Calculated properties

1. PtPd$_3$Te$_8$ in P$\bar{3}$m1, (10$\bar{1}$0) face, 10.5 Å thick layer: r2SCAN work function Φ 5.0 eV
2. Sr$_2$PdIn$_2$Sn$_4$ in I4/mmm, (101) face, 5.7 Å thick layer: r2SCAN work function Φ 3.2 eV
3. β-PtO2 in Pnnm, (001) surface, 4.7 Å film: PBEsol work function Φ 5.6 eV
4. Co$_3$Pt$_2$Al, thin film exposing the (110) face, ~8 Å thick ({110} of the parent tetragonal lattice): HSE06 (remark: doubtful) work function Φ 4.6 eV
5. Co$_3$Pd, thin film exposing the (0001) face, about 8 Å thick, with tungsten in place of the outermost palladium: PBEsol work function Φ 5.2 eV
6. TiIrAu, (100) film, about 13 Å thick (on the ordered crystal's own axes), with Pt for the outermost Au: LDA work function Φ 4.7 eV
7. Ca$_3$Mg$_4$ in I4/mmm, (101) face, 11.1 Å thick layer: OFR2 work function Φ 3.3 eV
8. Zr$_6$C$_3$N$_2$ in C2/m, (110) face, 14.1 Å thick layer: PBEsol work function Φ 2.9 eV